Simulation summary

We ran PBEsol on InGeP [Cm] and found that its mean P-site bond distance (CN = 13) is 3.034 Å.